First-principles data

sodium yttrium sulfide (NaYS2) (R-3m) by DFT-r2SCAN => vibrational Helmholtz free energy at 50 K 34 meV/atom, vibrational Helmholtz free energy at 100 K 32 meV/atom, vibrational Helmholtz free energy at 200 K 16 meV/atom, vibrational Helmholtz free energy at 298 K -11 meV/atom, vibrational Helmholtz free energy at 600 K -135 meV/atom, vibrational Helmholtz free energy at 1000 K -358 meV/atom
BiCrGeO6 (P42nm) by r²SCAN+U => vibrational Helmholtz free energy at 50 K 73 meV/atom, vibrational Helmholtz free energy at 100 K 72 meV/atom, vibrational Helmholtz free energy at 200 K 65 meV/atom, vibrational Helmholtz free energy at 298 K 51 meV/atom, vibrational Helmholtz free energy at 600 K -26 meV/atom, vibrational Helmholtz free energy at 1000 K -183 meV/atom
magnesium ditantalate (MgTa2O6) (Pmn21) by DFT-r2SCAN => vibrational Helmholtz free energy at 50 K 69 meV/atom, vibrational Helmholtz free energy at 100 K 68 meV/atom, vibrational Helmholtz free energy at 200 K 60 meV/atom, vibrational Helmholtz free energy at 298 K 44 meV/atom, vibrational Helmholtz free energy at 600 K -39 meV/atom, vibrational Helmholtz free energy at 1000 K -204 meV/atom
Co8RuS8 (Fm-3m) by DFT-r2SCAN => vibrational Helmholtz free energy at 50 K 52 meV/atom, vibrational Helmholtz free energy at 100 K 50 meV/atom, vibrational Helmholtz free energy at 200 K 41 meV/atom, vibrational Helmholtz free energy at 298 K 23 meV/atom, vibrational Helmholtz free energy at 600 K -73 meV/atom, vibrational Helmholtz free energy at 1000 K -257 meV/atom
Cr3Si (Pm-3n) by DFT-r2SCAN => vibrational Helmholtz free energy at 50 K 53 meV/atom, vibrational Helmholtz free energy at 100 K 53 meV/atom, vibrational Helmholtz free energy at 200 K 45 meV/atom, vibrational Helmholtz free energy at 298 K 28 meV/atom, vibrational Helmholtz free energy at 600 K -61 meV/atom, vibrational Helmholtz free energy at 1000 K -237 meV/atom
Cs3Mg2Cl7 (I4/mmm) by r²SCAN+rVV10 => vibrational Helmholtz free energy at 50 K 25 meV/atom, vibrational Helmholtz free energy at 100 K 19 meV/atom, vibrational Helmholtz free energy at 200 K -5 meV/atom, vibrational Helmholtz free energy at 298 K -40 meV/atom, vibrational Helmholtz free energy at 600 K -191 meV/atom, vibrational Helmholtz free energy at 1000 K -452 meV/atom
Sr2HoRuO6 (P21/c) by DFT-r2SCAN => vibrational Helmholtz free energy at 50 K 56 meV/atom, vibrational Helmholtz free energy at 100 K 54 meV/atom, vibrational Helmholtz free energy at 200 K 42 meV/atom, vibrational Helmholtz free energy at 298 K 22 meV/atom, vibrational Helmholtz free energy at 600 K -77 meV/atom, vibrational Helmholtz free energy at 1000 K -265 meV/atom
ZnCr2O6 (C2/m) by r²SCAN+U => vibrational Helmholtz free energy at 50 K 74 meV/atom, vibrational Helmholtz free energy at 100 K 73 meV/atom, vibrational Helmholtz free energy at 200 K 63 meV/atom, vibrational Helmholtz free energy at 298 K 47 meV/atom, vibrational Helmholtz free energy at 600 K -38 meV/atom, vibrational Helmholtz free energy at 1000 K -205 meV/atom
Sr2SnO(PO4)2 (C2/c) by DFT-r2SCAN => vibrational Helmholtz free energy at 50 K 82 meV/atom, vibrational Helmholtz free energy at 100 K 80 meV/atom, vibrational Helmholtz free energy at 200 K 71 meV/atom, vibrational Helmholtz free energy at 298 K 55 meV/atom, vibrational Helmholtz free energy at 600 K -28 meV/atom, vibrational Helmholtz free energy at 1000 K -190 meV/atom
KY2CuS4 (Cmcm) by DFT-r2SCAN => vibrational Helmholtz free energy at 50 K 34 meV/atom, vibrational Helmholtz free energy at 100 K 30 meV/atom, vibrational Helmholtz free energy at 200 K 13 meV/atom, vibrational Helmholtz free energy at 298 K -15 meV/atom, vibrational Helmholtz free energy at 600 K -143 meV/atom, vibrational Helmholtz free energy at 1000 K -372 meV/atom
YAlC (Cmcm) by r²SCAN+rVV10 => vibrational Helmholtz free energy at 50 K 60 meV/atom, vibrational Helmholtz free energy at 100 K 59 meV/atom, vibrational Helmholtz free energy at 200 K 50 meV/atom, vibrational Helmholtz free energy at 298 K 33 meV/atom, vibrational Helmholtz free energy at 600 K -57 meV/atom, vibrational Helmholtz free energy at 1000 K -232 meV/atom
Dy2SnS5 (Pbam) by DFT-r2SCAN => vibrational Helmholtz free energy at 50 K 36 meV/atom, vibrational Helmholtz free energy at 100 K 32 meV/atom, vibrational Helmholtz free energy at 200 K 16 meV/atom, vibrational Helmholtz free energy at 298 K -11 meV/atom, vibrational Helmholtz free energy at 600 K -137 meV/atom, vibrational Helmholtz free energy at 1000 K -361 meV/atom